{"compound": "amorphous InGaZnO4 cooled from the melt at 3 K/ps", "system": "O atom (bonded to 1 In, 1 Ga and 2 Zn; to 1 In, 1 Ga and 1 Zn without the defect; 3.87 Å from the defect) at an O vacancy holding two H (charge +2; as one H on metal and a hydroxyl; the missing O was bonded to 2 In, 1 Ga and 1 Zn; nearest metals Ga at 1.9 Å, Zn at 2.1 Å, In at 2.3 Å, In at 2.5 Å and Zn at 3.3 Å)", "method": "LAK on r²SCAN geometries", "remark": "such values missed their lab check; a learned potential made the glass; the sign means little, as η is near 1", "quadrupole coupling C_Q of ¹⁷O [MHz]": 3.83}